Calculations on a freestanding (001)-oriented Hf0.5Zr0.5O2 thin film 4 cation layers thick, cut from the ferroelectric orthorhombic Pca2_1 phase (c is the polar axis, cation planes alternate between Hf and Zr, top and bottom surfaces each gain 2 H2O per cell (26 Å²), face names follow the as-cut polarization) with PBEsol on r2SCAN+rVV10 geometries (remark: not checked against measurements; the film left that phase as it relaxed, and what it became depends on the search; sensitive to the arrangement of H) yield a vacuum level at the polarization's positive face minus that at its negative face of 0.01 eV. Calculations on a free-standing (101)-oriented film of polar orthorhombic HfO2 (Pmn21, 6 cation layers thick) (hkl for a 3.4 × 5.1 × 3.8 Å cell, 1 × (F⁻ added on the + face, O → F on the − face) per 26 Å² cell) with r2SCAN+rVV10 (remark: not checked against measurements; it may have no barrier to the lower form; only metastable) yield a vacuum level at the polarization's positive face minus that at its negative face of 0.00 eV. Calculations on a freestanding (011)-oriented ZrO2 thin film 6 cation layers thick, cut from the ferroelectric orthorhombic Pca2_1 phase (polarization along c, 1 OH⁻ adsorbed on the positive surface and 1 H⁺ on the negative surface per 38 Å² cell) with LDA on r2SCAN+rVV10 geometries (remark: not checked against measurements; sensitive to the arrangement of H) yield a vacuum level at the polarization's positive face minus that at its negative face of 0.86 eV.